Calculated properties

1. Ti-Nb-Ir compound Ti5NbIr6 (Immm, orthorhombic): HSE06 calculated electronic band gap 0.00 eV